We ran optB88-vdW on AuLiCuPSe4 (I-4) (remark: doubtful: the cell and its end members may not have kept one structure) and found that its ΔH_mix relative to AuCu2PSe4 (I-42m) and AuLi2PSe4 (I-42m) is 0.540 meV atom⁻¹.